Simulation summary

At the HSE06 level, tetragonal Cu-Hg-Al compound CuHgAl4 in P4/mmm, no. 123 (remark: doubtful: the cell and its end members may not have kept one structure) shows a mixing enthalpy with respect to Fm-3m HgAl2 and Fm-3m CuAl2 of -2.86 meV/atom.